Simulation summary

[r2SCAN on HSE06 geometries] GaAs (gallium arsenide), point defect P_Ga, charge +1, spin 1/2, about C3v symmetry, nucleus: Ga with 4 As at 2.44 to 2.49 Å, 2.49 Å from the atom with the most spin, mean of 3 alike (remark: rough, as it's sensitive to the k-mesh; the isotropic part lacks core polarization; in a test radical the isotropic part was over 25% off the all-electron value): A_iso(⁶⁹Ga) = -17.3 MHz, axial hyperfine coupling constant b of ⁶⁹Ga (with A∥ = a + 2b) = 0.38 MHz
[scalar-relativistic r2SCAN] Fe + Sb system (two neutral atoms in free space), state: lowest found, ratio: interaction energy / unscreened nuclear repulsion energy (remark: not checked against measurements): interatomic screening function at 1.3 Å separation = 0.00291, interatomic screening function at 1.4 Å separation = 0.00200, interatomic screening function at 1.5 Å separation = 0.00135, interatomic screening function at 1.6 Å separation = 0.000862, interatomic screening function at 1.8 Å separation = 0.000270, interatomic screening function at 2 Å separation = -4.69e-05
[transition-state theory on HSE06-D3(BJ)//r2SCAN+rVV10] Si(100)-(2×1), with one H on each dimer atom, Mo(CO)6 adsorbed, 1.18 nm² cell (remark: not checked against measurements): common logarithm of k_des in s⁻¹ for the molecularly adsorbed species leaving intact at 150 °C = 11.4, common logarithm of k_des in s⁻¹ for the molecularly adsorbed species leaving intact at 250 °C = 12.4, common logarithm of k_des in s⁻¹ for the molecularly adsorbed species leaving intact at 350 °C = 13.1
[ωB97M-V//ωB97X-D3(BJ)] gaseous Ti(NEt2)2, name: bis(diethylamido)titanium (remark: not checked against measurements; spin-contaminated): vertical electron affinity (VEA) = 0.22 eV
[HSE06] CuAu-I ordered In0.5Ga0.5As, point defect B_i, ordered alloy, lowest-energy configuration along the migration path (remark: not checked against measurements): charge-state +1 relaxation volume, Fermi level pinned to the valence band edge = 19.3 Å³, relaxation volume of the defect with charge +1, electron chemical potential at the CBM = 36.0 Å³
[harmonic transition-state theory on rev-vdW-DF2] Al(iPr-amd)Cl2* → AlCl2* + iPr-amd* on Al/Co-terminated CoAl(110), iPr-amd: N,N'-diisopropylacetamidinate (remark: this method missed its lab check on barriers): 300 °C reverse rate constant per site at unit coverages, log10(k/s⁻¹) = 11.3, common logarithm of the reaction probability per molecule striking the surface from the gas at 300 °C = 0.0
[B2GP-PLYP-D3(BJ)//ωB97X-D3(BJ)] electron-impact cracking of GeH2(NH2) gas to GeH(NH2)⁺ + H + 2e⁻ (remark: not checked against measurements): thermodynamic threshold (T = 0 K) = 10.30 eV
[HSE06] monoclinic hafnium oxide in No. 14, point defect W_Hf, most stable geometry for each charge state (remark: the supercell may bias an open shell's anisotropy; not checked against measurements): formation energy change ΔE_form at the VBM for defect charge +1 and a -1.5% hydrostatic change in cell volume = -92 meV, formation energy change ΔE_form at the VBM for defect charge +1 and a +1.5% hydrostatic change in cell volume = 81 meV, change in defect formation energy at -2% biaxial strain in the (001) plane for charge state +1, with the Fermi level at the VBM = -292 meV, change in defect formation energy at +2% biaxial strain in the (001) plane for charge state +1, with the Fermi level at the VBM = 198 meV, ΔE^f (q = +1, EF = Ev, σ ∥ [100], ε = -1%) = -64 meV, ΔE^f (q = +1, EF = Ev, σ ∥ [100], ε = +1%) = 64 meV
[B2GP-PLYP-D3(BJ)//ωB97X-D3(BJ)] polar dissociation of an isolated Zn(NH2)2 molecule to Zn(NH2)⁺ and NH2⁻ by electron impact (remark: not checked against measurements): thermodynamic threshold (T = 0 K) = 10.91 eV
[HSE06 ΔSCF on r2SCAN+rVV10 geometries] NH2/NH-terminated a-Si3N4 (4.3 NH2 nm⁻², 4.3 NH nm⁻²), surface N atom (bonded to 2 H and Si, and to Mg of the adsorbate; 0.8 Å below the adsorbate-free surface's top heavy atom; one of 2 alike) beside intact adsorbed MgCp2, areal coverage of 0.86 per square nanometer (remark: its lab check passed, but had no case like this; one small patch, and a learned potential made the glass; the surface is metastable, as it has a lower form; partly dissociated, with a bond stretched by over 18%): BE(N 1s) relative to E_vac of the surface prior to adsorption (single-line experimental calibration) = 402.60 eV, N 1s binding energy shift relative to the substrate peak = 1.53 eV
[rev-vdW-DF2] reaction CH2C(CH2)CCH* → CH2C(CH)CCH* + H* on Ru/Si-terminated CsCl-type RuSi(110) (remark: this method missed its lab check): intrinsic activation energy of the surface step, from the adsorbed reactant = 0.78 eV
[rev-vdW-DF2] 0°-aligned WS2 bilayer undergoing interlayer slip from AbA-BcB to AbA-CaC stacking, ε_biaxial = -1%, registry given bottom first, anions in caps (remark: not checked against measurements): in-plane lattice constant held at that of the equally strained single layer = 3.138 Å, shift in the vacuum electrostatic potential step, Δ(V_above − V_below) = 115.0 mV, 2D ferroelectric polarization (half the magnitude of the out-of-plane dipole change per area on switching) = 0.509 pC/m, single-layer 2D elastic constant C11 = 161.9 N/m, single-layer 2D elastic constant C12 = 33.2 N/m
[transition-state theory on r2SCAN+rVV10] low-density a-SiO2, one CO2 molecule, bottleneck of one cell, d(center–nearest atom) = 3.01 Å in the unperturbed host, guest–host d_min = 3.00 Å for C···O (remark: not checked against measurements; the glass is a bond-switching model; may hold only below about 10^4 Pa; what the saddle joins is unconfirmed; a lower path may be missing; the top is approximate, as no saddle converged; uncertain by an order of magnitude or more; a real film may be far more permeable): log10 of that cell's dilute-gas permeability in mol/(m s Pa) at 25 °C = -9.9
[rev-vdW-DF2] SiClI3 on Si-terminated TaSi2(10-12) (remark: this method missed its lab check): binding energy to the surface (negative if bound) = -0.73 eV, formation energy referenced to gas-phase HCl, SiH4, HI and H2 = -3.48 eV
[rev-vdW-DF2] TiI2* → TiI* + I* on the Si-terminated C54-TiSi2(111) surface: r(Ti···I) of the scissile bond in the transition structure = 3.60 Å, TS imaginary mode frequency with a frozen slab (absolute value) = 39 cm^-1, net Bader charge of the adsorbate at the transition state = 0.32 e, zero-point energy correction to the forward activation energy = 0.00 eV
[RPBE] Al at the (11-21)[1-100] symmetric tilt grain boundary in hcp Ru, 1.19 solute atoms per nm² (remark: the same calculation in r2SCAN missed its lab check): lowest segregation energy E_seg,min with respect to the most stable solute site in bulk Ru (negative if bound) = -0.53 eV
[ωB97M-V/SMD//B3LYP-D4] HF-assisted hydrolysis of the Si–N bond in the silicon nitride cluster model Si(NH2)2F-NHSiH3 in aqueous solution, 3 additional explicit H₂O, etchant at 1 mol L⁻¹, associative reaction path (remark: this method missed its lab check): Gibbs free energy change for forming the third intermediate (adduct) from the isolated reactants at 25 °C = -44.1 kJ/mol, ΔG‡ of TS4 measured from the separated reactants (Si–O bond-forming step, 25 °C) = -32.9 kJ/mol, free energy of the adduct INT4 relative to the isolated reactants at 25 °C = -33.3 kJ/mol, ΔG(TS5) vs. separated reactants (2 H transfers, 25 °C) = -24.0 kJ/mol, G_rel of the 5th intermediate (adduct, T = 25 °C, referenced to separated reactants) = -36.3 kJ/mol, Gibbs energy of the sixth transition state relative to the separated reactants (2 H transfers, 25 °C) = -21.5 kJ/mol
[detailed balance with unit sticking on rev-vdW-DF2] PH3 on the Si-terminated IrSi(011) surface (axes b < a < c) (remark: this method missed its lab check on binding energies): desorption rate constant at 200 °C, log10(k/s⁻¹) = 4.4, desorption rate constant at 300 °C, log10(k/s⁻¹) = 6.4, desorption rate constant at 400 °C, log10(k/s⁻¹) = 7.8
[r2SCAN + T-matrix and Boltzmann transport] 4H-silicon carbide, vacancy on the Si sublattice, polytype 4H, cubic (k) Si site, charge state +2, N_def = 1E20 cm^-3, temperature 300 K, RTA solution, carrier scattering of phonons omitted (remark: this method missed its lab check on dopants that give free carriers; the defect's scattering is probably a little low; the change in the bonds probably reaches beyond the atoms calculated; rough, as its electronic state depends on the k-points; a lower structure may have been missed; this charge state may not be the stable one; sensitive to a small gap between the defect's levels): 50% accumulation frequency of the lattice thermal conductivity = 2.4 THz, mean free path below which phonons carry 50% of the heat = 1900 nm
[r2SCAN-D4//ωB97X-D3(BJ)] gas-phase protolysis NiCp2 + HCl → NiCpCl + CpH (remark: the same calculation in ωB97M-V missed its lab check on transition metals' reaction enthalpies): heat of reaction ΔH at 298 K = 14.9 kJ/mol
[rev-vdW-DF2//r2SCAN+rVV10] bare Mo(110), reaction AlMe2(OiPr) → AlMe2* + OiPr* (AlMe2(OiPr) = isopropoxodimethylaluminium), 1.12 nm² cell (remark: not checked against measurements; other bonds change too): reaction energy before product desorption, relative to the separated reactants = -2.49 eV
[HSE06] zinc-blende aluminum phosphide in No. 216, point defect W_i (remark: a lower state may be missing; this method missed its lab check on levels): zero-phonon line for hole capture in charge state 0 = 1.35 eV, relaxation energy E_rel (hole capture, initial charge 0) = 0.19 eV, mean phonon energy ħω for hole capture at q = 0 = 45 meV, lower limit of the Huang-Rhys parameter for hole capture at q = 0 = 4.2, classical nonradiative hole-trapping barrier (defect charge 0 before capture) = 1.79 eV, emission peak energy for radiative hole capture in charge state 0 = 1.16 eV
[r2SCAN] amorphous In-Ga-Zn oxide (In:Ga:Zn = 5:1:3), O atom (bonded to 3 In and 1 Zn; 2.69 Å from the defect) at an O vacancy (charge 0; the missing O was bonded to 2 In, 1 Ga and 1 Zn; nearest metals Ga at 1.8 Å, In at 2.1 Å, In at 2.1 Å, Zn at 2.5 Å and Ga at 3.5 Å) (remark: such values missed their lab check; a learned potential made the glass): nuclear quadrupole coupling constant C_Q of ¹⁷O = -3.38 MHz, η (EFG) = 0.60
[optB88-vdW//rev-vdW-DF2] H atom transfer from adsorbed CH3CH2CH2CH3 to the Al-terminated RuAl(100) surface, leaving CH3CH2CH2CH2* (remark: not checked against measurements): reaction energy E_rxn, non-interacting separate adsorbates = 0.01 eV